## amorphous In-Ga-Zn oxide (In:Ga:Zn = 1:4:1), O atom (bonded to 1 In and 2 Ga; 2.61 Å from the defect) at interstitial H (charge -1; as H on metal; nearest metals Zn at 1.7 Å, In at 1.8 Å, Ga at 2.8 Å, Ga at 2.9 Å and Ga at 3.4 Å)
HSE06 on r2SCAN geometries results
remark: such values missed their lab check; a learned potential made the glass; usually not the lowest form at this charge
¹⁷O C_Q: 4.67 MHz

## HfSiO4 [I4_1/amd], Vac_O-La_Hf pair, in its lowest form at each charge
DD-r2SCAN results
remark: not checked against measurements
E(1-/1+) - E_VBM: 4.46 eV
pressure dependence of the (+1/-1) level above EV, d(ET − EV)/dP: -4 meV/GPa
∂(E_CBM − ε(+1/-1))/∂P: 28 meV/GPa

## 4H-SiC [P6_3mc], Cl_C-B_Si pair, 4H polytype, charge +1, spin 1/2, on the hexagonal site of C and the quasi-cubic site of Si, about C1 symmetry, nucleus: Si with 4 C at 1.89 to 1.91 Å and 1 Si at 2.64 Å, 2.64 Å from the atom with the most spin
DFT-HSE06 results
net unpaired spin inside the atomic Voronoi polyhedron: 0.056 electrons
net p-electron spin within the atom's projector augmented-wave sphere: 0.001 electrons
d-orbital spin population in the atom's PAW sphere: 0.015 electrons

## clean m-ZrO2(-111), N atom (bonded to H, N and C) of intact adsorbed benzotriazole, coverage 0.75 per nm²
HSE06 ΔSCF on r2SCAN+rVV10 geometries results
remark: not checked against measurements
core-level N 1s binding-energy shift (relative to N bonded to H, C and N in gaseous benzotriazole): 0.64 eV

## interstitial C near the nitrided SiO2/4H-SiC(11-20) interface, 0.9 Å into the amorphous SiO2 from interface 2, bonded to 1 N at charge +2, bonded to 1 H + 1 O + 2 Si at charge -2
DFT-HSE06 results
remark: one site in one model; the defect moves or rebonds away from this site; this method missed its lab check
isotropic C-13 hyperfine coupling of the atom with the most spin at charge state -1: 72.7 MHz

## dissociation of adsorbed (CH3)3CNH2 into adsorbed CH3C(CH2)(CH3)NH2 and H on Mo(110) with 2.3 preadsorbed Cp ligands per nm², 1.75 nm² cell
optB88-vdW//rev-vdW-DF2 results
remark: the same calculation in rev-vdW-DF2 missed its lab check on clean surfaces' barriers
activation barrier relative to the adsorbed reactant: 0.82 eV

## wurtzite GaN, Mn_Ga-As_N pair, charge +2, spin 1, about C3v symmetry, nucleus: Ga with 4 N at 1.91 to 2.01 Å, 2.91 Å from the atom with the most spin, mean of 3 alike
DFT-HSE06 results
remark: the isotropic part lacks core polarization
isotropic hf interaction constant a of ⁶⁹Ga: 30.4 MHz
⁶⁹Ga anisotropic hyperfine parameter b (A∥ = a + 2b): 2.26 MHz

## bulk Ni crystal [Fm-3m], etch reaction Ni(s) + 3 PF3(g) → Ni(PF3)3(g)
rev-vdW-DF2//r2SCAN+rVV10 results
remark: only r2SCAN+rVV10 has a lab check's verdict
total reaction energy per atom removed: -0.42 eV

## hydroxylated α-cristobalite SiO2(101) (single silanols, 4.9 OH/nm²), band of the Si-O stretch of OH bonded to Si (mixed with the motion of the slab's own bonds; the lower in wavenumber of 2 such; one mode per cell) at the reacting site before the step O-HfCl3* + HCOOH → O-HfCl2(O2CH)* + HCl (earlier: HfCl4 binds at O-H and loses Cl as HCl), 1.6 nm² cell
rev-vdW-DF2 results
d_avg of the bonds involved in the stretching mode: 1.647 Å

## ordered AlSb0.125As0.875 [F-43m], P_Al, an ordered alloy, on the 16e site with 3 As + 1 Sb neighbours at a mean 2.49 Å, with the pure elements as reservoirs
DFT-HSE06 results
remark: not checked against measurements
defect formation energy at mid-gap: 2.59 eV
stable charge state q at midgap EF: 1 e
ΔEf(q = +2) with the Fermi energy at the VBM: 1.06 eV
ΔEf(q = +1) with the Fermi energy at the VBM: 1.76 eV
ΔEf(q = 0) with the Fermi energy at the VBM: 2.82 eV

## amorphous indium gallium oxide with an atomic In:Ga ratio of 1:5, O atom (bonded to 3 Ga at 1.88 to 1.91 Å) (the higher in coupling of 2 such), defect-free, quenched sample 5
DFT-r2SCAN results
remark: such values missed their lab check; a learned potential made the glass
¹⁷O C_Q: 6.54 MHz
ηQ: 0.21

## TaB2 [P6/mmm], V_Ta–O complex
DFT-r2SCAN results
remark: not checked against measurements; the real crystal is probably full of vacancies, unlike this ideal one
log10 of the vacancy concentration per host atom required to trap 50% of the O at 100 °C: -13.4
log10 of the vacancy concentration per host atom required to trap 50% of the O at 400 °C: -7.8
log10 of the vacancy concentration per host atom required to trap 50% of the O at 800 °C: -5.2